Calculations on a Ga atom (neighbours O at 1.88, 1.92, 1.96 and 1.97 Å; H at 1.68 Å; nearest metal Zn at 2.78 Å; 1.68 Å from the defect) at an O vacancy with one H 2.3 Å away (charge 0; as H on metal; the missing O was bonded to 3 Ga; the metals nearest to the vacant site are Ga at 1.8 Å, Ga at 2.0 Å, Ga at 2.2 Å, Ga at 3.1 Å and Zn at 3.4 Å) in amorphous Ga-Zn oxide (Ga:Zn = 5:1) with HSE06 on r2SCAN geometries (remark: not checked against measurements; a learned potential made the glass; this method's Ga and In couplings were 30 to 70% too small in two measured radicals; the isotropic part lacks core polarization; this form is never the stable one in HSE06) yield a ⁶⁹Ga isotropic HFC constant of -37.6 MHz, a gallium-69 principal hyperfine value of least magnitude of -27.0 MHz, an intermediate-magnitude principal value of the ⁶⁹Ga hyperfine tensor of -42.0 MHz and a ⁶⁹Ga hyperfine tensor eigenvalue of greatest magnitude of -43.8 MHz.

Calculations on a Ga atom (neighbours O at 1.89, 1.90, 1.91, 1.92 and 1.99 Å; nearest metal Ga at 2.76 Å; 4.85 Å from the defect) at an O vacancy holding one H (charge 0; as H on metal; the missing O was bonded to 3 Ga; nearest metals Ga at 2.0 Å, Ga at 2.1 Å, Ga at 2.1 Å, Ga at 3.0 Å and Ga at 3.2 Å) in am-Ga₂O₃ with HSE06 on r2SCAN geometries (remark: not checked against measurements; a learned potential made the glass; this method's Ga and In couplings were 30 to 70% too small in two measured radicals; the isotropic part lacks core polarization; this form is never the stable one in HSE06) yield a ⁶⁹Ga isotropic HFC constant of 42.6 MHz, a gallium-69 principal hyperfine value of least magnitude of 36.7 MHz, an intermediate-magnitude principal value of the ⁶⁹Ga hyperfine tensor of 36.9 MHz and a ⁶⁹Ga hyperfine tensor eigenvalue of greatest magnitude of 54.4 MHz.